DFT results

Q: What does HSE06 give for the (N_C + O_C) complex in cubic diamond (carbon) (charge 0, spin 1/2, about Cs symmetry, nucleus: C with 4 C at 1.53 to 1.55 Å, 2.33 Å from the atom with the most spin)?
A: The carbon-13 contact hyperfine coupling is 29.7 MHz, the dipolar part of the ¹³C hyperfine interaction, (A∥ − A_iso)/2 is 3.00 MHz, the local spin population from Voronoi analysis is 0.026 electrons, the integrated s spin density inside the atomic PAW sphere is 0.004 electrons and the p-projected spin magnetization within the atom's PAW sphere is 0.013 electrons.

Task: estimate the HSE06 result for the (Mg_Si + Ti_Si) complex in 4H-carborundum [P63mc] (4H polytype, charge -1, spin 1/2, on the quasi-cubic site of Si and the quasi-cubic site of Si, about C1 symmetry, nucleus: C with 4 Si at 1.88 to 1.90 Å, 2.86 Å from the atom with the most spin).
Answer: carbon-13 contact hyperfine coupling 15.6 MHz, dipolar part of the ¹³C hyperfine interaction, (A∥ − A_iso)/2 7.16 MHz, local spin population from Voronoi analysis 0.063 electrons, integrated s spin density inside the atomic PAW sphere 0.003 electrons and p-projected spin magnetization within the atom's PAW sphere 0.038 electrons